Simulation summary

Task: estimate the r2SCAN-D4//ωB97X-D3(BJ) result for the gas-phase dissociative electron attachment e⁻ + HfCl3(NEtMe) → HfCl2(NEtMe) + Cl⁻ (remark: not checked against measurements).
Answer: thermochemical threshold at 0 K 1.75 eV

Q: What does r2SCAN-D4//ωB97X-D3(BJ) give for the gas-phase ion-pair formation e⁻ + Zn(SiCl3)Cl → ZnCl⁻ + SiCl3⁺ + e⁻ (remark: not checked against measurements)?
A: The thermochemical threshold at 0 K is 8.81 eV.

Task: estimate the r2SCAN-D4//ωB97X-D3(BJ) result for the gas-phase ion-pair formation e⁻ + GaMe2(CF3) → GaMe(CF3)⁺ + CH3⁻ + e⁻ (remark: not checked against measurements).
Answer: thermochemical threshold at 0 K 10.19 eV

Task: estimate the r2SCAN-D4//ωB97X-D3(BJ) result for the gas-phase dissociative electron attachment e⁻ + SiFBrI → SiFI + Br⁻ (remark: not checked against measurements).
Answer: thermochemical threshold at 0 K -0.85 eV

Task: estimate the r2SCAN-D4//ωB97X-D3(BJ) result for the gas-phase dissociative electron attachment e⁻ + Ir(CNMe) → Ir⁻ + CNMe (CNMe: methyl isocyanide) (remark: not checked against measurements).
Answer: thermochemical threshold at 0 K 1.52 eV

Task: estimate the PBE0-D3(BJ)//ωB97X-D3(BJ) result for the gas-phase dissociative ionization e⁻ + YMeCl2 → YMeCl⁺ + Cl + 2 e⁻ (remark: not checked against measurements).
Answer: thermochemical threshold at 0 K 11.40 eV

Task: estimate the B2GP-PLYP-D3(BJ)//ωB97X-D3(BJ) result for the gas-phase dissociative ionization e⁻ + Zn(SMe) → Zn + SMe⁺ + 2 e⁻ (remark: not checked against measurements).
Answer: thermochemical threshold at 0 K 10.07 eV

Q: What does CCSD(T)//ωB97X-D3(BJ) give for the gas-phase electron-impact dissociative ionization e + AlF(OH)2 → Al(OH)2⁺ + F + 2e (remark: not checked against measurements; a structure keeps a stray imaginary mode)?
A: The thermochemical threshold at 0 K is 14.05 eV.

Q: What does r2SCAN-D4//ωB97X-D3(BJ) give for the gas-phase dissociative electron attachment e⁻ + WPhF5 → WPhF4 + F⁻ (remark: not checked against measurements)?
A: The thermochemical threshold at 0 K is 1.16 eV.

Task: estimate the B2GP-PLYP-D3(BJ)//ωB97X-D3(BJ) result for the ionizing electron collision that splits a free TeS molecule to give S + Te⁺ + 2e (remark: not checked against measurements).
Answer: thermochemical threshold at 0 K 12.11 eV

Task: estimate the PBE0-D3(BJ)//ωB97X-D3(BJ) result for the gas-phase dissociative ionization e⁻ + GaH3(thf) → GaH2(thf)⁺ + H + 2 e⁻ (thf: tetrahydrofuran) (remark: not checked against measurements).
Answer: thermochemical threshold at 0 K 8.64 eV

Task: estimate the ωB97M-V//ωB97X-D3(BJ) result for the F⁻ + CH2ICF2⁺ ion-pair channel of gas-phase CF3CH2I under electron impact (parent molecule: 1,1,1-trifluoro-2-iodoethane) (remark: not checked against measurements).
Answer: thermochemical threshold at 0 K 9.56 eV

Q: What does r2SCAN-D4//ωB97X-D3(BJ) give for the gas-phase ion-pair formation e⁻ + V(O)Me2 → VMe2⁺ (rearranged) + O⁻ + e⁻ (remark: not checked against measurements)?
A: The thermochemical threshold at 0 K is 12.07 eV.

Q: What does B2GP-PLYP-D3(BJ)//ωB97X-D3(BJ) give for the gas-phase electron-impact dissociative ionization e + GeFCl → GeF⁺ + Cl + 2e (remark: not checked against measurements)?
A: The thermochemical threshold at 0 K is 11.66 eV.

Q: What does B2GP-PLYP-D3(BJ)//ωB97X-D3(BJ) give for the gas-phase dissociative electron attachment e⁻ + InMeCl2 → InMeCl⁻ + Cl (remark: not checked against measurements)?
A: The thermochemical threshold at 0 K is 1.78 eV.

Task: estimate the r2SCAN-D4//ωB97X-D3(BJ) result for the gas-phase dissociative electron attachment e⁻ + MgH(tBu) → MgH⁻ + tBu (remark: not checked against measurements).
Answer: thermochemical threshold at 0 K 0.96 eV